DFT results

crystal  functional  remark  result
Sr₃SnO (110) covered by Mo₂N (001)  r²SCAN+rVV10  -  ideal work of separation (W_sep) 1.25 J/m²; minimum atom–atom distance between film and substrate 2.55 Å; ΔΦ (Mo₂N relative to Sr₃SnO) 1.72 eV
Ca₂ZnN₂ (001) on Mg₃BN₃ (101̄2)  r²SCAN+rVV10 with HSE06 band edges  -  barrier height for holes going from Ca₂ZnN₂ to Mg₃BN₃ 1.59 eV; barrier height for electrons going from Mg₃BN₃ to Ca₂ZnN₂ 0.611 eV
I41/amd ZrSiO4(110) on Fm-3m SnTe(100)  r²SCAN+rVV10 with HSE06 band edges  -  barrier height for holes going from ZrSiO₄ to SnTe -5.15 eV; barrier height for electrons going from SnTe to ZrSiO₄ 1.09 eV
KNdS₂ (101̄4) covered by ThTe (100)  r²SCAN+rVV10  this method failed a lab check: work of separation  ideal work of separation (W_sep) 1.15 J/m²
MoO₃ (100) on NaAlF₄ (010)  r²SCAN+rVV10 with HSE06 band edges  -  barrier height for holes going from MoO₃ to NaAlF₄ -0.0242 eV; barrier height for electrons going from NaAlF₄ to MoO₃ -6.11 eV
Au in contact with ZnTe (001)  DFT-r2SCAN  -  interface energy per unit area 0.669 J/m²
LaCu₂ (101̄1) covered by Tc (101̄0)  r²SCAN+rVV10  -  ideal work of separation (W_sep) 3.26 J/m²; minimum atom–atom distance between film and substrate 2.48 Å; ΔΦ (Tc relative to LaCu₂) 1.40 eV
Zr₉S₂ (001) covered by Ca (111), lattice match 3  r²SCAN+rVV10  -  ideal work of separation (W_sep) 1.91 J/m²; minimum atom–atom distance between film and substrate 3.03 Å; ΔΦ (Ca relative to Zr₉S₂) -0.422 eV